[DFT-HSE06] Rb2As3 in Fmmm, no. 69: calculated Eg^dir = 0.94 eV
[DFT-HSE06] Al5AsO9 in P-3, no. 147: calculated Eg^dir = 5.72 eV
[DFT-HSE06] HfAsI in P3m1, no. 156: calculated Eg^dir = 2.64 eV
[DFT-HSE06] Na2BaMgBi2 in Pmc21, no. 26: calculated Eg^dir = 0.80 eV
[DFT-HSE06] CuAuS in Cmme, no. 67: calculated Eg^dir = 1.10 eV
[DFT-HSE06] CaIn2SnO6 in R3, no. 146: calculated Eg^dir = 3.54 eV, ρ = 6.27 g cm⁻³, energy above the convex hull of competing phases = 29 meV per atom
[DFT-HSE06] ordered Cd0.5Zn0.5Te in P-4m2, no. 115: calculated Eg^dir = 1.82 eV
[DFT-HSE06] Li2NbSbO6 in C2: calculated Eg^dir = 4.50 eV